DFT results

aqueous Ti(OH)F₂-OTi(OH)₃ + HCl reaction (Ti–O cleavage, TiO₂ cluster model), 3 further explicit waters, etchant at 1 mol/L, its parts already together, a path on which the metal first binds the new group; r2SCAN-D4/SMD//B3LYP-D4 (remark: this method missed its lab check; the vibrations don't confirm a saddle; includes the metal's uptake of water; the metal may hold too few waters; forms with a further bridge, which can be much lower, were left out); G_rel of the 1st TS (forming Ti–Cl bond, 25 °C, zero at separated reactants): 8.9 kJ mol⁻¹
Al-doped m-ZrO₂ (P21/c), 12.5 cat% Al, with 3.12% compensating O vacancies, clamped to the polar phase's (001) plane at -2% biaxial strain, in its own lowest orientation, one quasi-random Zr28Al4O62 cell; HSE06 on r2SCAN+rVV10 geometries (remark: not checked against measurements; the polar phase is strongly distorted); ΔE relative to the polar Pca2_1 film: -39.9 meV per formula unit
SiO₂ on strained Si₀.₇₅Ge₀.₂₅(110) lattice-matched in plane to Si, O atom (bonded to 1 B at 1.36 Å and 1 Si at 1.63 Å with an angle of 141°; bonded to the added B; 1.7 Å into the amorphous SiO2 from the interface) at a Si dangling bond (backed by two O and one Si) with B in place of the Si (charge 0; 1.1 Å into the amorphous SiO2 from the interface) in a stack; HSE06 ΔSCF (remark: atoms' shifts narrowly missed their lab check; one small model of the interface); ΔEB(O 1s) relative to the same atom in the defect-free system: 0.36 eV
cubic TiN (titanium nitride) (Fm3̄m), Bi_Ti; DFT (r2SCAN); Bader charge on Bi: 1.68 e; μ(Bi): 0 μB; relaxation volume ΔV_rel: 14.4 Å³; d_min(Bi-N): 2.27 Å
amorphous indium-zinc oxide (5:1 In:Zn), hydroxyl's O at interstitial H (charge +1); HSE06 ΔSCF on r2SCAN geometries (remark: a learned potential made the glass; some sites include a lasting rearrangement of the glass); intersite spread in the chemical shift of the O 1s photoelectron binding energy (1σ, 28 sites): 0.33 eV
neutral aqueous hydrolysis of Si(OH)F₂–OSiH₃ (a cluster mimicking SiO₂) at the Si–O bond, no further explicit waters, etchant at 1 mol/L, associative path; r2SCAN-D4/SMD//B3LYP-D4 (remark: this method missed its lab check; the change with temperature is unreliable); per-bond log10 TST rate (rate in s⁻¹) in water alone at T = 80 °C: -4.4; per-bond log10 TST rate (rate in s⁻¹) in water alone at T = 160 °C: -2.1
Si, Te_Si-C_Si, net spin 1 μB at charge +1 and 0 μB at charge 0; HISS (remark: such values missed their lab check); vertical photoluminescence energy for electron capture at charge +1: 0.46 eV; vertical photoionisation energy for electron release from charge state 0: 0.77 eV; vertical PL energy, valence band hole captured by the defect at q = 0: 0.65 eV; vertical photoionization energy for hole emission from charge state +1: 0.97 eV
layered hexagonal (held flat) ZnO with Ca on 25% of the cation sites, clamped to the wurtzite phase's (0001) plane at +3% biaxial strain, one quasi-random Zn36Ca12O48 cell; HSE06 on r2SCAN+rVV10 geometries (remark: not checked against measurements); valence-band edge referenced to that of the wurtzite film, with anion-site alignment: 0.09 eV; E_CBM − E_CBM(wurtzite film), aligned at the anions: 0.26 eV
the reaction Ir(MeCp)(cod)* → Ir(cyclo[CCH2CH2CHCHCH2CH2CH])(MeCp)* + H* on Ir(211) precovered with 7.7 O per nm², 1.82 nm² cell, cod: 1,5-cyclooctadiene; rev-vdW-DF2 (remark: this method missed its lab check on clean surfaces' barriers; an adsorbed state may be short-lived); activation energy (Ea) relative to the adsorbed reactant state: 1.95 eV
the aqueous cleavage of the Al-N bond of Al(OH)F(H2O)-NHAl(OH)2(H2O) (a cluster model of AlN) by OH⁻, 3 further explicit waters, etchant at 1 mol/L, hydrolysis; ωB97M-V/SMD//B3LYP-D4 (remark: this method missed its lab check; the metal has fewer neighbors than in many solids, so may react far more easily than its film; the metal may hold too few waters; ωB97M-V's barriers on metals are below measured ones; forms with a further bridge, which can be much lower, were left out); activation free energy at 25 °C (largest rise from the reactants or any earlier minimum): 46.4 kJ mol⁻¹; common logarithm of the transition-state theory (TST) rate per bond per second in 1 molar etchant at 25 °C: 4.7
amorphous multicomponent oxide with In, Ga and Zn cations in a mole ratio of 4:1:1, O atom (bonded to 3 In; 3.93 Å from the defect) at an O vacancy (charge 0; the missing O was bonded to 3 In; nearest metals In at 1.5 Å, In at 2.3 Å, In at 2.8 Å, In at 3.8 Å and In at 3.9 Å); DFT (r2SCAN) (remark: such values missed their lab check; a learned potential made the glass; includes a lasting rearrangement of the glass); C_Q(¹⁷O): 5.52 MHz; ηQ: 0.37
amorphous In-Ga oxide (In:Ga = 1:1), Ga atom (bonded to 4 O; 3.72 Å from the defect) at an O vacancy (charge 0; the missing O was bonded to 3 Ga; nearest metals Ga at 1.5 Å, Ga at 1.6 Å, Ga at 2.4 Å, In at 3.4 Å and Ga at 3.4 Å); DFT (r2SCAN) (remark: not checked against measurements; a learned potential made the glass; with the core hole its sign may differ); initial-state contribution to the Ga 1s binding energy shift from the average over Ga atoms in the defect-free film: 0.22 eV; initial-state Ga 1s core-level binding energy shift relative to the same atom in the defect-free structure: 0.08 eV
amorphous gallium-zinc oxide (2:1 Ga:Zn), O atom (bonded to 3 Ga and 1 Zn; 2.91 Å from the defect) at an O vacancy holding one H (charge +1; as H on metal; the missing O was bonded to 2 Ga and 1 Zn; nearest metals Ga at 1.7 Å, Zn at 2.0 Å, Ga at 2.5 Å, Zn at 2.9 Å and Ga at 3.1 Å); LAK on r2SCAN geometries (remark: such values missed their lab check; a learned potential made the glass; includes a lasting rearrangement of the glass); C_Q(¹⁷O): -3.26 MHz
monoclinic HfO2 (P21/c), Re on Hf's site, charge +2, spin 1/2, about C1 symmetry, nucleus: Hf with 7 O at 2.03 to 2.24 Å, 3.43 Å from the atom with the most spin; PBEsol on HSE06 geometries; ∫(ρ↑ − ρ↓) dV over the atom's Voronoi cell: 0.007 electrons
one CO molecule on an unsupported monolayer of h-BN perforated by an 16-atom pore with the four-ring pyrene geometry and 10 singly H-capped rim atoms, the relaxed defect's two sides differ, and one is called the upper; RPBE-D3(0) on r2SCAN+rVV10 geometries (remark: r2SCAN+rVV10 missed its lab check on the few such cases measured); physisorption adsorption energy at the upper-surface minimum, negative if favorable: -0.218 eV
polar o-HfO₂ with 6.25% of the cations replaced by Nd and 1.56% of the O sites left vacant as compensation, (001) film at 0% biaxial strain, one quasi-random Hf30Nd2O63 cell, single domain, axis 1 the long one and 3 along the polarization as counted from fluorite; DFT (r2SCAN) (remark: not checked against measurements); effective piezoelectric coefficient d33,f of a clamped film along the film normal: -3.62 pm/V
antipolar o-Hf₀.₅Zr₀.₅O₂ (Pbca) with 6.25% of cation sites occupied by Al and 6.25% by Ta, clamped to the polar phase's (001) plane at 0% biaxial strain, in its own lowest orientation, one quasi-random Hf14Zr14Al2Ta2O64 cell; DFT (r2SCAN) (remark: not checked against measurements); calculated energy band gap (counting any defect levels): 4.12 eV
AlAs (aluminum arsenide), V_As-C_As, charge 0; DFT (r2SCAN); Bader partial charge q on one aluminum atom lying 1.6 Å from the defect center: 1.98 e; mean Bader charge per atom for 2 Al atoms lying 2.8 Å from the defect center: 2.06 e; mean Bader charge per atom for 2 Al atoms lying 3.1 Å from the defect center: 1.50 e; mean Bader charge per atom for 2 As atoms lying 3.3 Å from the defect center: -1.94 e; mean Bader charge per atom for 2 As atoms lying 3.4 Å from the defect center: -2.00 e; Bader partial charge q on one aluminum atom lying 3.9 Å from the defect center: 2.06 e
rutile GeO₂ (P4₂/mnm), N_O, net spin 0 μB at charge +5 and 1 μB at charge +4, in a metastable form at charge +5; HSE06 + one-dimensional multiphonon theory (remark: it has rearranged away from the named sites; the same atoms are lower as another defect; an unsure charge correction; from an extrapolated curve; other routes probably dominate; such values missed their lab check badly, and real capture can be far faster); direct nonradiative multiphonon electron capture cross section at T = 300 K, initial charge state +5: 1.2e-20 cm²; direct nonradiative multiphonon electron capture cross section at T = 150 K, initial charge state +5: 1.9e-21 cm²; direct nonradiative multiphonon electron capture cross section at T = 450 K, initial charge state +5: 1.1e-19 cm²; Cn (300 K, direct multiphonon capture, defect charge q = +5 before capture): 2.7e-13 cm³/s; apparent activation energy for thermally activated electron capture, from σn(T) near 300 K, capture at charge +5: 0.12 eV
cubic Os-Al compound OsAl (Pm3̄m), unsupported nanowire of diameter 0.81 nm with its axis along [111], made, 20 atoms per repeat, as Al10Os10; DFT (r2SCAN) (remark: this method missed its lab check on elements' work functions; partly reconstructed from the ideal cut; magnetic here, unlike the bulk, perhaps spuriously); electron work function: 4.80 eV
reaction Co(tmeda)Cl2* → Co(CH3N(CH3)CH2CHN(CH3)CH3)Cl2* + H* on Si-terminated CoSi2(111) precovered with 5.4 CH3 per nm², 1.49 nm² cell, tmeda: tetramethylethylenediamine; RPBE//rev-vdW-DF2 (remark: the surface itself rearranges; the clean surface was searched harder than the layer; only an estimate, as no saddle converged; the clean surface's value is doubtful); transition-state energy relative to that on the clean surface, both referenced to the gas phase: 0.96 eV
tungsten substituting for scandium at the Σ3 (112)[11̄0] symmetric tilt grain boundary in L1_2 Al₃Sc, one solute atom per 1.64 nm²; RPBE (remark: not checked against measurements; the cut leaves faces that lie above the crystal's plain ones); free-surface minus interface segregation energy per solute atom (Rice-Wang, negative = embrittling), with the solute at its as-cleaved surface site: 0.83 eV
alpha-Al2O3 (R-3c), Ge on Al's site next to interstitial O, charge 0, spin 1/2, about C1 symmetry, nucleus: O with 1 O at 1.85 Å and 3 Al at 1.85 to 2.01 Å, part of the defect and with the most spin; hybrid DFT (HSE06) (remark: this charge is never the stable one); smallest-magnitude principal value of the ¹⁷O hyperfine tensor: 32.6 MHz; ¹⁷O A-tensor eigenvalue of intermediate magnitude: 33.2 MHz; ¹⁷O HFC principal value Aii (greatest in magnitude): -242 MHz; core spin-polarisation contribution to A_iso(¹⁷O): 77.7 MHz
V_O–N pair near the monoclinic HfO₂(001)/amorphous SiO₂ heterointerface, 0.8 Å into the monoclinic HfO2 from interface 2; DFT (r2SCAN) (remark: one site in one model; the passivant doesn't stay bonded at the defect; the same calculation in HSE06 missed its lab check); E(+4/+3) − Ev, m-HfO₂: 0.13 eV